- 4H-SiC in P63mc, C on Si's site next to Ga on Si's site, 4H polytype, charge 0, spin 1/2, on the hexagonal site of Si and the quasi-cubic site of Si, about Cs symmetry, nucleus: C with 1 C at 1.59 Å, 2 Si at 1.93 Å and 1 Ga at 2.20 Å, with the most spin: hybrid DFT (HSE06) ¹³C hyperfine A-tensor eigenvalue closest to zero 7.42 MHz, ¹³C hyperfine tensor eigenvalue with the second-largest absolute value 9.04 MHz, largest-magnitude principal value of the ¹³C hyperfine tensor 132 MHz, core-polarization contribution to the ¹³C isotropic hyperfine coupling constant -48.7 MHz
- diamond (carbon), substitutional Ni, charge +1, spin 1/2, about C2v symmetry, nucleus: C with 3 C at 1.47 to 1.52 Å and 1 Ni at 1.75 Å, 1.75 Å from the atom with the most spin, mean of 2 alike: hybrid DFT (HSE06) ¹³C hyperfine A-tensor eigenvalue closest to zero 12.3 MHz, ¹³C hyperfine tensor eigenvalue with the second-largest absolute value 12.7 MHz, largest-magnitude principal value of the ¹³C hyperfine tensor 103 MHz, core-polarization contribution to the ¹³C isotropic hyperfine coupling constant -35.6 MHz